PBEsol predicts that InSe4Ta [Cmmm, no. 65] has an average volume per atom of 25.4 Å3/atom.
RPBE predicts that B2NP [P-4m2] has an average volume per atom of 8.9 Å3/atom.